cubic Co7Ge6Ti4 (Im-3m) by r2SCAN meta-GGA -> mean Bader charge (Ti) 1.46 e, mean Bader charge (Co) -0.43 e, mean Bader charge (Ge) -0.47 e
tetragonal AuIn5Y (P4/mmm) by r2SCAN meta-GGA -> mean Bader charge (Y) 1.50 e, mean Bader charge (Au) -1.08 e, mean Bader charge (In) -0.08 e
rhombohedral Hf5P8Sc3 (R-3m) by r2SCAN meta-GGA -> mean Bader charge (Sc) 1.65 e, mean Bader charge (Hf) 1.85 e, mean Bader charge (P) -1.77 e
rhombohedral Ca2In17 (R-3m) by r2SCAN meta-GGA -> mean Bader charge (Ca) 1.37 e, mean Bader charge (In) -0.16 e
Rb2Bi2PaS6 (C2/m) by r²SCAN+rVV10 -> mean Bader charge (Rb) 0.82 e, mean Bader charge (Bi) 1.38 e, mean Bader charge (Pa) 2.23 e, mean Bader charge (S) -1.11 e
cubic Al12La4Pd (Im-3m) by r2SCAN meta-GGA -> mean Bader charge (La) 1.06 e, mean Bader charge (Pd) -2.31 e, mean Bader charge (Al) -0.16 e
triclinic C13H15NO5S (P-1) by r²SCAN+rVV10 -> mean Bader charge (C) 0.28 e, mean Bader charge (H) 0.06 e, mean Bader charge (O) -1.25 e, mean Bader charge (N) -1.40 e, mean Bader charge (S) 3.19 e
orthorhombic C5H8Cu2N4 (Pna21) by r²SCAN+rVV10 -> mean Bader charge (Cu) 0.74 e, mean Bader charge (C) 0.53 e, mean Bader charge (N) -1.39 e, mean Bader charge (H) 0.18 e
orthorhombic Rb2S4Zn3 (Ibam) by r2SCAN meta-GGA -> mean Bader charge (Rb) 0.83 e, mean Bader charge (Zn) 0.92 e, mean Bader charge (S) -1.11 e
monoclinic C12H14Br2I4N2Pb (P21/c) by r²SCAN+rVV10 -> mean Bader charge (N) -1.16 e, mean Bader charge (H) 0.25 e, mean Bader charge (Pb) 1.01 e, mean Bader charge (C) 0.03 e, mean Bader charge (I) -0.61 e, mean Bader charge (Br) -0.08 e
LaPdSi (P21/c) by r2SCAN meta-GGA -> mean Bader charge (La) 1.53 e, mean Bader charge (Pd) -1.02 e, mean Bader charge (Si) -0.52 e
monoclinic BrHOSr (C2/m) by r2SCAN meta-GGA -> mean Bader charge (Sr) 1.63 e, mean Bader charge (O) -1.36 e, mean Bader charge (H) 0.55 e, mean Bader charge (Br) -0.82 e
tetragonal Ag2Au9Mn (P4/mmm) by r2SCAN meta-GGA -> mean Bader charge (Mn) 1.10 e, mean Bader charge (Ag) 0.29 e, mean Bader charge (Au) -0.19 e
monoclinic F7ReTl2 (C2/c) by r2SCAN meta-GGA -> mean Bader charge (Tl) 0.92 e, mean Bader charge (Re) 2.90 e, mean Bader charge (F) -0.68 e
monoclinic CsH3KNa (P21/m) by r2SCAN meta-GGA -> mean Bader charge (Cs) 0.74 e, mean Bader charge (K) 0.79 e, mean Bader charge (Na) 0.83 e, mean Bader charge (H) -0.78 e
monoclinic La2Rb3S6Sm (C2/m) by r²SCAN+rVV10 -> mean Bader charge (Rb) 0.80 e, mean Bader charge (La) 1.92 e, mean Bader charge (Sm) 1.96 e, mean Bader charge (S) -1.37 e